| formula | system | method | remark | passivation reaction energy (negative if exothermic) exchanging atoms with Ge and α-Ga (Fermi level at mid-gap of In0.5Ga0.5As) [eV] |
|---|---|---|---|---|
| Ga dangling bond (backed by two As and one O) with Ge in place of the Ga near the interface of Al2O3 on cation-terminated In0.5Ga0.5As(001) | 0.4 Å into In₀.₅Ga₀.₅As from interface 1 (cation-terminated top (001) face of In₀.₅Ga₀.₅As, in contact with Al₂O₃) | HSE06 | one site in one model; a hybrid's energy for a metal is a doubtful reference; not checked against measurements | 0.73 |